Calculated properties

ordered In<sub>2</sub>S<sub>2</sub>Te<sub>0.5</sub>Se<sub>0.5</sub> in Imm2, #44 (+4.5% shear strain between [010] and [001]) was studied in GGA-PBEsol, where its calculated smallest direct gap equals 1.503 eV. Sr<sub>2</sub>ZnTe<sub>2</sub>F<sub>2</sub> in P-4m2, #115 was studied in RS-DDH, where its calculated smallest direct gap equals 3.042 eV. Within DFT-LDA, SrNi<sub>2</sub>Sb<sub>2</sub> (strontium nickel antimonide) in P-3m1, #164 is found to have a density of states within about 0.2 eV of the Fermi level of 0.603 states/eV per atom. Within r2SCAN+rVV10, Cs<sub>2</sub>PbBr<sub>4</sub> (cesium lead bromide) in C2/m, #12 (remark: doubtful) is found to have a hole mass (harmonic mean over directions) of 1.745 m_e. Within rVV10, SnBi2Se2Te2 in R3m (-0.8% biaxial strain in the (0001) plane) (remark: without LO-TO splitting) is found to have a top optical phonon of 157 cm⁻¹. Within MACE-MPA-0 (machine-learned potential), ScZrAuZn intermetallic in P4mm, #99 is found to have a volume of 19.2 Å³ per atom. Within PET-OMAD-S (machine-learned potential), Pb<sub>3</sub>SnS<sub>4</sub> (lead tin sulfide) in P4/mmm, #123 is found to have an energy of formation of -0.53 eV per atom. Nb<sub>5</sub>Fe intermetallic in P4/mmm, #123 was studied in MACE-MPA-0 (machine-learned potential), where its energy of formation equals -0.01 eV per atom.